First-principles data

Rh (rhodium metal), substitutional yttrium atom | PBEsol (remark: this method missed its lab check) | change in formation energy at a hydrostatic volume change of -1.5% 247 meV | change in formation energy at a hydrostatic volume change of +1.5% -244 meV | change in formation energy at -2% biaxial strain in the (111) plane 480 meV | change in formation energy at +2% biaxial strain in the (111) plane -485 meV | change in formation energy at -1% strain under uniaxial stress along [100] 61 meV | change in formation energy at +1% strain under uniaxial stress along [100] -66 meV
Si (silicon), complex formed by a substitutional zinc atom and the oxygen interstitial, in its lowest form at each charge | HSE06 (remark: a charge isn't stable at this strain) | change in formation energy at a hydrostatic volume change of -1.5% (charge -1, Fermi level at the valence band top) 123 meV | change in formation energy at -2% biaxial strain in the (001) plane in the most favourable orientation (charge -1, Fermi level at the valence band top) -16 meV | change in formation energy at -1% strain under uniaxial stress along [110] in the most favourable orientation (charge -1, Fermi level at the valence band top) -77 meV
AlN (aluminum nitride), complex formed by substitutional silicon on the aluminum site and substitutional silicon on the aluminum site, in its lowest form at each charge | HSE06 (remark: not checked against measurements) | change in formation energy at a hydrostatic volume change of -1.5% (charge 0) 12 meV | change in formation energy at a hydrostatic volume change of +1.5% (charge 0) -16 meV | change in formation energy at -2% biaxial strain in the (001) plane (charge 0) -118 meV | change in formation energy at +2% biaxial strain in the (001) plane (charge 0) 44 meV | change in formation energy at -1% strain under uniaxial stress along [100] in the most favourable orientation (charge 0) -64 meV | change in formation energy at +1% strain under uniaxial stress along [100] in the most favourable orientation (charge 0) -13 meV
B2 ruthenium aluminide, aluminum on the ruthenium site | PBEsol (remark: not checked against measurements) | change in formation energy at a hydrostatic volume change of -1.5% 65 meV | change in formation energy at a hydrostatic volume change of +1.5% -68 meV | change in formation energy at -2% biaxial strain in the (001) plane 59 meV | change in formation energy at +2% biaxial strain in the (001) plane -118 meV | change in formation energy at -1% strain under uniaxial stress along [100] 12 meV | change in formation energy at +1% strain under uniaxial stress along [100] -19 meV
B2 nickel monoaluminide, substitutional iridium on the nickel site | PBEsol (remark: not checked against measurements) | change in formation energy at a hydrostatic volume change of -1.5% 73 meV | change in formation energy at a hydrostatic volume change of +1.5% -67 meV | change in formation energy at -2% biaxial strain in the (001) plane 86 meV | change in formation energy at +2% biaxial strain in the (001) plane -49 meV | change in formation energy at -1% strain under uniaxial stress along [100] 12 meV | change in formation energy at +1% strain under uniaxial stress along [100] -8 meV
α-quartz SiO2 (P3221), interstitial Cu, in its lowest form at each charge | HSE06 (remark: the supercell may bias an open shell's anisotropy; not checked against measurements) | change in formation energy at a hydrostatic volume change of -1.5% (charge +2, Fermi level at the valence band top) -3 meV | change in formation energy at a hydrostatic volume change of +1.5% (charge +2, Fermi level at the valence band top) 14 meV | change in formation energy at -2% biaxial strain in the (001) plane (charge +2, Fermi level at the valence band top) 40 meV | change in formation energy at +2% biaxial strain in the (001) plane (charge +2, Fermi level at the valence band top) 18 meV | change in formation energy at -1% strain under uniaxial stress along [100] in the most favourable orientation (charge +2, Fermi level at the valence band top) -20 meV | change in formation energy at +1% strain under uniaxial stress along [100] in the most favourable orientation (charge +2, Fermi level at the valence band top) 2 meV
ferroelectric orthorhombic hafnia, complex formed by substitutional silicon on the hafnium site and substitutional silicon on the hafnium site, in its lowest form at each charge | HSE06 (remark: not checked against measurements) | change in formation energy at a hydrostatic volume change of -1.5% (charge -2, Fermi level at the valence band top) 206 meV | change in formation energy at a hydrostatic volume change of +1.5% (charge -2, Fermi level at the valence band top) -208 meV | change in formation energy at -2% biaxial strain in the (001) plane (charge -2, Fermi level at the valence band top) 290 meV | change in formation energy at +2% biaxial strain in the (001) plane (charge -2, Fermi level at the valence band top) -429 meV | change in formation energy at -1% strain under uniaxial stress along [100] (charge -2, Fermi level at the valence band top) 65 meV | change in formation energy at +1% strain under uniaxial stress along [100] (charge -2, Fermi level at the valence band top) -70 meV
A-type lanthana, complex formed by the hydrogen interstitial and the oxygen self-interstitial, in its lowest form at each charge | HSE06 (remark: the same atoms are lower as another defect; the pair may not be bound; the supercell may bias an open shell's anisotropy; not checked against measurements) | change in formation energy at a hydrostatic volume change of -1.5% (charge +2, Fermi level at the valence band top) 262 meV | change in formation energy at a hydrostatic volume change of +1.5% (charge +2, Fermi level at the valence band top) -256 meV | change in formation energy at -2% biaxial strain in the (001) plane (charge +2, Fermi level at the valence band top) 414 meV | change in formation energy at +2% biaxial strain in the (001) plane (charge +2, Fermi level at the valence band top) -226 meV | change in formation energy at -1% strain under uniaxial stress along [100] in the most favourable orientation (charge +2, Fermi level at the valence band top) 76 meV | change in formation energy at +1% strain under uniaxial stress along [100] in the most favourable orientation (charge +2, Fermi level at the valence band top) -14 meV
4H-silicon carbide, substitutional palladium on the silicon site, in its lowest form at each charge | HSE06 (remark: not checked against measurements) | change in formation energy at a hydrostatic volume change of -1.5% (charge +1, Fermi level at the valence band top) 119 meV | change in formation energy at a hydrostatic volume change of +1.5% (charge +1, Fermi level at the valence band top) -116 meV | change in formation energy at -2% biaxial strain in the (001) plane (charge +1, Fermi level at the valence band top) 203 meV | change in formation energy at +2% biaxial strain in the (001) plane (charge +1, Fermi level at the valence band top) -56 meV | change in formation energy at -1% strain under uniaxial stress along [100] in the most favourable orientation (charge +1, Fermi level at the valence band top) 91 meV | change in formation energy at +1% strain under uniaxial stress along [100] in the most favourable orientation (charge +1, Fermi level at the valence band top) 6 meV
Pt (Fm-3m), In on Pt's site | PBEsol (remark: this method missed its lab check) | change in formation energy at a hydrostatic volume change of -1.5% 94 meV | change in formation energy at a hydrostatic volume change of +1.5% -94 meV | change in formation energy at -2% biaxial strain in the (111) plane 120 meV | change in formation energy at +2% biaxial strain in the (111) plane -69 meV | change in formation energy at -1% strain under uniaxial stress along [100] 11 meV | change in formation energy at +1% strain under uniaxial stress along [100] -11 meV
face-centered cubic cobalt, vacancy | RPBE (remark: this method missed its lab check) | change in formation energy at a hydrostatic volume change of -1.5% -64 meV | change in formation energy at a hydrostatic volume change of +1.5% 56 meV | change in formation energy at -2% biaxial strain in the (111) plane -159 meV | change in formation energy at +2% biaxial strain in the (111) plane 77 meV | change in formation energy at -1% strain under uniaxial stress along [100] -17 meV | change in formation energy at +1% strain under uniaxial stress along [100] 5 meV
InP (indium(III) phosphide), substitutional sodium on the indium site, in its lowest form at each charge | HSE06 | change in formation energy at a hydrostatic volume change of -1.5% (charge -1, Fermi level at the valence band top) 48 meV | change in formation energy at a hydrostatic volume change of +1.5% (charge -1, Fermi level at the valence band top) -54 meV | change in formation energy at -2% biaxial strain in the (001) plane in the most favourable orientation (charge -1, Fermi level at the valence band top) -46 meV | change in formation energy at +2% biaxial strain in the (001) plane in the most favourable orientation (charge -1, Fermi level at the valence band top) -220 meV | change in formation energy at -1% strain under uniaxial stress along [110] in the most favourable orientation (charge -1, Fermi level at the valence band top) -52 meV | change in formation energy at +1% strain under uniaxial stress along [110] in the most favourable orientation (charge -1, Fermi level at the valence band top) -62 meV
zinc-blende Si$_{0.5}$Ge$_{0.5}$ (F-43m, #216), boron interstitial, an ordered alloy, in its lowest form at each charge | HSE06 (remark: not checked against measurements) | change in formation energy at a hydrostatic volume change of -1.5% (charge +1, Fermi level at the valence band top) -2 meV | change in formation energy at a hydrostatic volume change of +1.5% (charge +1, Fermi level at the valence band top) 1 meV | change in formation energy at -2% biaxial strain in the (001) plane in the most favourable orientation (charge +1, Fermi level at the valence band top) 88 meV | change in formation energy at +2% biaxial strain in the (001) plane in the most favourable orientation (charge +1, Fermi level at the valence band top) 167 meV | change in formation energy at -1% strain under uniaxial stress along [110] in the most favourable orientation (charge +1, Fermi level at the valence band top) 60 meV | change in formation energy at +1% strain under uniaxial stress along [110] in the most favourable orientation (charge +1, Fermi level at the valence band top) 32 meV
InGaZnO$_4$ (IGZO) (P2/m, #10), substitutional niobium on the gallium site, with its cations ordered, in its lowest form at each charge | HSE06 (remark: not checked against measurements) | change in formation energy at a hydrostatic volume change of -1.5% (charge +2, Fermi level at the valence band top) 199 meV | change in formation energy at a hydrostatic volume change of +1.5% (charge +2, Fermi level at the valence band top) -192 meV | change in formation energy at -2% biaxial strain in the (001) plane (charge +2, Fermi level at the valence band top) -179 meV | change in formation energy at +2% biaxial strain in the (001) plane (charge +2, Fermi level at the valence band top) 192 meV | change in formation energy at -1% strain under uniaxial stress along [100] (charge +2, Fermi level at the valence band top) -16 meV | change in formation energy at +1% strain under uniaxial stress along [100] (charge +2, Fermi level at the valence band top) 13 meV
sapphire (aluminum oxide), substitutional sodium on the aluminum site, in its lowest form at each charge | HSE06 (remark: the supercell may bias an open shell's anisotropy; not checked against measurements) | change in formation energy at a hydrostatic volume change of -1.5% (charge -1, Fermi level at the valence band top) 227 meV | change in formation energy at a hydrostatic volume change of +1.5% (charge -1, Fermi level at the valence band top) -229 meV | change in formation energy at -2% biaxial strain in the (001) plane (charge -1, Fermi level at the valence band top) 384 meV | change in formation energy at +2% biaxial strain in the (001) plane (charge -1, Fermi level at the valence band top) -651 meV | change in formation energy at -1% strain under uniaxial stress along [100] in the most favourable orientation (charge -1, Fermi level at the valence band top) 47 meV | change in formation energy at +1% strain under uniaxial stress along [100] in the most favourable orientation (charge -1, Fermi level at the valence band top) -145 meV
beta-gallium(III) oxide, complex formed by substitutional lithium on the gallium site and the oxygen vacancy, in its lowest form at each charge | HSE06 (remark: not checked against measurements) | change in formation energy at a hydrostatic volume change of -1.5% (charge 0) 19 meV | change in formation energy at a hydrostatic volume change of +1.5% (charge 0) -32 meV | change in formation energy at -2% biaxial strain in the (001) plane (charge 0) -10 meV | change in formation energy at +2% biaxial strain in the (001) plane (charge 0) -74 meV | change in formation energy at -1% strain under uniaxial stress along [100] (charge 0) -39 meV | change in formation energy at +1% strain under uniaxial stress along [100] (charge 0) 34 meV
ZrSiO4 (I41/amd), vacancy of Zr next to interstitial H, in its lowest form at each charge | HSE06 (remark: not checked against measurements) | change in formation energy at a hydrostatic volume change of -1.5% (charge -1, Fermi level at the valence band top) 81 meV | change in formation energy at a hydrostatic volume change of +1.5% (charge -1, Fermi level at the valence band top) -134 meV | change in formation energy at -2% biaxial strain in the (001) plane (charge -1, Fermi level at the valence band top) -86 meV | change in formation energy at +2% biaxial strain in the (001) plane (charge -1, Fermi level at the valence band top) -214 meV | change in formation energy at -1% strain under uniaxial stress along [100] in the most favourable orientation (charge -1, Fermi level at the valence band top) -60 meV | change in formation energy at +1% strain under uniaxial stress along [100] in the most favourable orientation (charge -1, Fermi level at the valence band top) -91 meV
ZnO (zinc(II) oxide), complex formed by substitutional silicon on the zinc site and the zinc vacancy, in its lowest form at each charge | HSE06 (remark: not checked against measurements) | change in formation energy at a hydrostatic volume change of -1.5% (charge +1, Fermi level at the valence band top) -5 meV | change in formation energy at a hydrostatic volume change of +1.5% (charge +1, Fermi level at the valence band top) -17 meV | change in formation energy at -2% biaxial strain in the (001) plane (charge +1, Fermi level at the valence band top) 27 meV | change in formation energy at +2% biaxial strain in the (001) plane (charge +1, Fermi level at the valence band top) -124 meV | change in formation energy at -1% strain under uniaxial stress along [100] in the most favourable orientation (charge +1, Fermi level at the valence band top) 3 meV | change in formation energy at +1% strain under uniaxial stress along [100] in the most favourable orientation (charge +1, Fermi level at the valence band top) -21 meV
GaN (gallium(III) nitride), substitutional hafnium on the gallium site, in its lowest form at each charge | HSE06 (remark: not checked against measurements) | change in formation energy at a hydrostatic volume change of -1.5% (charge +1, Fermi level at the valence band top) 137 meV | change in formation energy at a hydrostatic volume change of +1.5% (charge +1, Fermi level at the valence band top) -131 meV | change in formation energy at -2% biaxial strain in the (001) plane (charge +1, Fermi level at the valence band top) 400 meV | change in formation energy at +2% biaxial strain in the (001) plane (charge +1, Fermi level at the valence band top) -265 meV | change in formation energy at -1% strain under uniaxial stress along [100] (charge +1, Fermi level at the valence band top) 105 meV | change in formation energy at +1% strain under uniaxial stress along [100] (charge +1, Fermi level at the valence band top) -34 meV
MgO (magnesia), substitutional tin on the magnesium site, in its lowest form at each charge | HSE06 (remark: not checked against measurements) | change in formation energy at a hydrostatic volume change of -1.5% (charge 0) 275 meV | change in formation energy at a hydrostatic volume change of +1.5% (charge 0) -266 meV | change in formation energy at -2% biaxial strain in the (001) plane (charge 0) 532 meV | change in formation energy at +2% biaxial strain in the (001) plane (charge 0) -452 meV | change in formation energy at -1% strain under uniaxial stress along [110] (charge 0) 118 meV | change in formation energy at +1% strain under uniaxial stress along [110] (charge 0) -116 meV
Al (aluminum), substitutional rhodium atom | PBEsol (remark: this method missed its lab check) | change in formation energy at a hydrostatic volume change of -1.5% -71 meV | change in formation energy at a hydrostatic volume change of +1.5% 73 meV | change in formation energy at -2% biaxial strain in the (111) plane -82 meV | change in formation energy at +2% biaxial strain in the (111) plane 112 meV | change in formation energy at -1% strain under uniaxial stress along [100] -9 meV | change in formation energy at +1% strain under uniaxial stress along [100] 22 meV
diamond-cubic Ge (Fd-3m), As on Ge's site, in its lowest form at each charge | HSE06 | change in formation energy at a hydrostatic volume change of -1.5% (charge +1, Fermi level at the valence band top) 14 meV | change in formation energy at a hydrostatic volume change of +1.5% (charge +1, Fermi level at the valence band top) -14 meV | change in formation energy at -2% biaxial strain in the (001) plane (charge +1, Fermi level at the valence band top) 123 meV | change in formation energy at +2% biaxial strain in the (001) plane (charge +1, Fermi level at the valence band top) 151 meV | change in formation energy at -1% strain under uniaxial stress along [110] (charge +1, Fermi level at the valence band top) 74 meV | change in formation energy at +1% strain under uniaxial stress along [110] (charge +1, Fermi level at the valence band top) 37 meV
monoclinic ZrO2 (P21/c), Cl on O's site next to interstitial H, in its lowest form at each charge | HSE06 (remark: not checked against measurements) | change in formation energy at a hydrostatic volume change of -1.5% (charge 0) 104 meV | change in formation energy at a hydrostatic volume change of +1.5% (charge 0) -106 meV | change in formation energy at -2% biaxial strain in the (001) plane (charge 0) 473 meV | change in formation energy at +2% biaxial strain in the (001) plane (charge 0) -417 meV | change in formation energy at -1% strain under uniaxial stress along [100] (charge 0) 24 meV | change in formation energy at +1% strain under uniaxial stress along [100] (charge 0) -32 meV
Ag (Fm-3m), Ta on Ag's site | PBEsol (remark: this method missed its lab check) | change in formation energy at a hydrostatic volume change of -1.5% 13 meV | change in formation energy at a hydrostatic volume change of +1.5% -9 meV | change in formation energy at -2% biaxial strain in the (111) plane 22 meV | change in formation energy at +2% biaxial strain in the (111) plane 2 meV | change in formation energy at -1% strain under uniaxial stress along [100] 0 meV | change in formation energy at +1% strain under uniaxial stress along [100] -3 meV